First-principles data

compound  system  functional  remark  result
NO adsorbed on bare β-Ga2O3(010)  coverage 0.73 per nm², intact  r2SCAN+rVV10  the surface is metastable, as it has a lower form; a bond of the surface opens  shortest bond from adsorbate N to surface Ga 2.18 Å; shortest bond from adsorbate O to surface Ga 2.00 Å; shortest bond from adsorbate N to surface O 1.31 Å; largest change in N-O bond length on adsorption 0.274 Å
NH3 adsorbed on GaN(0001), with H on three in four of the top Ga atoms  coverage 0.95 per nm², intact  r2SCAN+rVV10  the slab has an unscreened polarization field  shortest bond from adsorbate N to surface Ga 2.04 Å; largest change in N-H bond length on adsorption 0.006 Å